DFT results

r2SCAN gives MgZnGa2 [P4/mmm] a formation energy of -0.04 eV/atom.